DFT results

We ran r2SCAN+rVV10 and r2SCAN on MgHgTe2 (I-42d) and found that its maximum longitudinal piezoelectric stress coefficient is 0.12 C/m², its longitudinal piezoelectric d constant maximised over direction is 3.1 pC/N, its largest shear component of the piezoelectric strain tensor is 6.0 pC/N, its magnitude of the hydrostatic piezoelectric coefficient dh is 0.0 pC/N, its max. longitudinal piezo voltage constant g is 27.4 mV m/N and its maximum piezoelectric coupling k² for the thickness mode is 0.2 %.
We ran r2SCAN+rVV10 and r2SCAN on Nb3SBr7 (P3m1) and found that its maximum longitudinal piezoelectric stress coefficient is 0.22 C/m², its longitudinal piezoelectric d constant maximised over direction is 6.3 pC/N, its largest shear component of the piezoelectric strain tensor is 6.4 pC/N, its magnitude of the hydrostatic piezoelectric coefficient dh is 5.0 pC/N, its max. longitudinal piezo voltage constant g is 134 mV m/N and its maximum piezoelectric coupling k² for the thickness mode is 2.7 %.